Simulation summary

adsorbate-free Co(0001), surface Co atom (bonded to 9 Co, and to Al of the adsorbate; level with the adsorbate-free surface's top heavy atom; one of 3 alike) beside reacted AlMe2Cl (split into CH3Al (on Co), CH3 (on Co) and Cl (on Co)), at a coverage of 1.19/nm²; r2SCAN ΔSCF on r2SCAN+rVV10 geometries (remark: its lab check passed, but had no case like this; other products may be lower; about the mean of a spin-split line); core-level Co 2p3/2 binding-energy shift (relative to the substrate's own line) -0.04 eV; initial-state part of the Co 2p3/2 shift (relative to the substrate's own line) -0.10 eV; final-state (screening) part of the Co 2p3/2 shift (relative to the substrate's own line) 0.06 eV